First-principles data

Task: estimate the AM05 result for La2Se3Y (space group Immm, #71) (remark: doubtful: it includes the strain energy of another functional's geometry).
Answer: energy relative to the composition-weighted average of LaSe and YSe in their Fm-3m forms 10.74 meV/atom